DFT results

## α-aluminum oxide, complex formed by a missing Al atom and substitutional Hf on the Al site (VAl–HfAl), charge 0, spin 1, about C1 symmetry, nucleus: Al with 6 O at 1.82 to 1.98 Å, 1.93 Å from the atom with the most spin, mean of 2 alike
HSE results
aluminum-27 nuclear quadrupole coupling eQV_zz/h: 3.24 MHz
EFG asymmetry (Vxx − Vyy)/Vzz: 0.55
site spin magnetisation (Voronoi-cell integration): -0.007 electrons
spin-up minus spin-down s occupation in the atom's PAW sphere: -0.003 electrons
p-projected spin magnetization within the atom's PAW sphere: -0.004 electrons
d contribution to the site's PAW-sphere spin magnetisation: -0.001 electrons